Computed values

formula	system	functional	remark	maximum Si–H bond distance in the adsorbate [Å]	Si–Si bond distance in the adsorbate [Å]
Si2H6 adsorbed on Si-terminated NbSi2(10-12) precovered with 6.5 Br per nm²	slab cell with a surface area of 1.53 nm²	rev-vdW-DF2	the surface itself rearranges; an adsorbed state may be short-lived	1.50	2.35
adsorbed Si3H8 on the silicon-terminated (111) surface of NiSi2 already bearing 5.2 CH2CHCH2 per square nanometer	slab cell with a surface area of 1.15 nm²	rev-vdW-DF2	the surface itself rearranges; the layer has a lower arrangement that the search missed; the search may have missed a lower arrangement of the layer	1.50	2.35
Si2H6 adsorbed on Si-terminated CoSi2(111) precovered with 9.9 Cl per nm²	slab cell with a surface area of 1.12 nm²	rev-vdW-DF2	the surface itself rearranges; the layer has a lower arrangement that the search missed; may include a further rebuilding of the surface	1.50	2.34
Si2H6 on EtCp-precovered (1.9 nm⁻²) Ni/Si-terminated NiSi(111)	slab cell with a surface area of 1.54 nm²	rev-vdW-DF2	-	1.50	2.35
Si2H6 adsorbed on Si-terminated Mo3Si(110) precovered with 5.9 I per nm²	slab cell with a surface area of 1.35 nm²	rev-vdW-DF2	it may split as it lands	1.50	2.35